Computed values

## Mn3GaN [Pm-3m], +0.5% biaxial strain in the (001) plane
MACE-MPA-0 (machine-learned potential) results
energy relative to the unstrained structure: 0.427 meV atom⁻¹
mean in-plane stress σ$_∥$ (positive = tensile): 1.236 GPa

## Ge3Si [P3m1], +0.75% biaxial strain in the (0001) plane
rSCAN results
energy relative to the unstrained structure: 1.499 meV atom⁻¹
mean in-plane stress σ$_∥$ (positive = tensile): 1.452 GPa

## SnSSe, sheet
HSE03 results
calculated bandgap energy: 0.59 eV

## MgZn2Te3 [Imm2], +3% biaxial strain in the (001) plane, other dimensions held
DFT-PBEsol results
electron effective mass: 0.10 m_0